Computed values

According to r²SCAN, Li5PtO4 (P-1, #2) has a volume of 9.4 Å³/atom.